crystal; space group; case; theory; remark; result; measured
AgGa2S3I; #8; -; DFT-HSE06; -; "calculated largest gap near E_F 2.097 eV; calculated occupied-unoccupied gap 2.097 eV"; -
(0001) Cu3Al surface; #194; 8.4 Å film; DFT-HSE06; doubtful; near-Fermi-level density of states (DOS, window half-width ≈ 0.2 eV) 0.284 states/eV per atom; -
HfCoAl2; -; (001) film, about 13 Å thick (on the ordered crystal's own axes), with Sn for the outermost Al; mBEEF; -; workfunction 4.66 eV; -
PbSnO3 (lead metastannate); #167; -; DFT-HSE06; -; "cell parameter a 5.765 Å; unit cell dimension c 14.00 Å; crystallographic density D_x 9.246 g/cc; mean NN distance 2.157 Å; minimum distance between any two atoms 2.059 Å"; PbSnO3 (phase not stated): density 8.1 g/cm³
CoRhSb4; Pc; -; PET-OMat-S (machine-learned potential); -; volume 21.5 Å³/atom; -
Rb2Cu2HfTe4; #21; -; DFT-r2SCAN; -; "Hill-averaged shear modulus G_H 14.68 GPa; Young's modulus (Voigt–Reuss–Hill average) 36.81 GPa; Poisson's ratio ν_H in the Hill approximation 0.254; polycrystalline longitudinal sound velocity 2.796 km/s; S-wave velocity of the polycrystalline material 1.607 km/s; Debye characteristic temperature from elastic data 167.3 K"; -
Rb5AuO2Te; #123; -; DFT-HSE06; -; median of the optical transition energies 7.133 eV; -
Zr2AgAl2; #127; -; DFT-HSE06; -; near-Fermi-level density of states (DOS, window half-width ≈ 0.2 eV) 0.307 states/eV per atom; -
(10-10) V3Mo3Sb2 surface; #155; 6.1 Å film; DFT-PBEsol; -; γ_surf 2.33 J m-2; -
MgSc4Ag; -; (101)-cut slab, about 13 Å thick; DFT-PBEsol; -; "cell parameter a 3.241 Å; cell length b 13.07 Å; mean NN distance 3.021 Å; thickness excluding van der Waals radii 11.23 Å"; -
MgCd2Zn5O8; Pm; neutral Zn vacancy (site 2 of 5), 32-atom cell, from the pure elements; r2SCAN+D3(BJ); doubtful: it includes the strain energy of another functional's geometry; ΔE_f 6.02 eV; -
β-diniobium carbide; #162; La replacing Nb, 1 in 18; DFT-r2SCAN; -; near-Fermi-level density of states (DOS, window half-width ≈ 0.4 eV) 0.537 states/eV per atom; -
NaAg2InCl6; #146; Sn replacing In, 1 in 4; DFT-r2SCAN; -; "net spin magnetic moment per cell 1 μ_B; maximum atom-resolved spin moment 0.287 μ_B"; -
Ir2Al8Ge; #12; -; HSE03; -; near-Fermi-level density of states (DOS, window half-width ≈ 0.4 eV) 0.216 states/eV per atom; -
Ti6Co7; R-3m; (10-11) surface, 4.0 Å film; DFT-r2SCAN; doubtful; "near-Fermi-level density of states (DOS, window half-width ≈ 0.2 eV) 0.963 states/eV per atom; degree of spin polarisation around E_F -14.59 %; maximum atom-resolved spin moment 1.904 μ_B"; -
Cu3In2; #164; -; r2SCAN+rVV10; -; calculated energy band gap 0.00 eV; -
Hf6FeCo2N6; #69; -; DFT-HSE06; -; maximum atom-resolved spin moment 1.109 μ_B; -
LaAu4Ag2; #139; -; rev-vdW-DF2; doubtful: it includes the strain energy of another functional's geometry; heat of formation -0.45 eV/atom; -
MnPdTe4; -; (010)-cut slab, about 8 Å thick ({11-20} on the underlying hexagonal axes), with Ni for the outermost Mn; DFT-PBEsol; -; calculated energy band gap 0.00 eV; -
(111) Na2PdH6 surface; #225; 8.3 Å film; DFT-HSE06; -; ionization potential (IP) 6.36 eV; -
(001) scheelite-type UGeO4 surface; -; 11.0 Å film; DFT-PBEsol; -; net magnetic moment μ 0.33 μ_B/atom; -
24R-silicon carbide; -; W replacing Si (site 4 of 8), 12.5% W; optB86b-vdW; doubtful; "net spin magnetic moment per cell 0.123 μ_B; maximum atom-resolved spin moment 0.058 μ_B"; -
Ge6SSeTe4; #6; Ga replacing Ge (next to 1 S and 5 Te), 1 in 24; DFT-HSE06; -; calculated occupied-unoccupied gap 0.000 eV; -
A15 Cr3Ru; -; -; DFT-r2SCAN; -; near-Fermi-level density of states (DOS, window half-width ≈ 0.4 eV) 1.232 states/eV per atom; -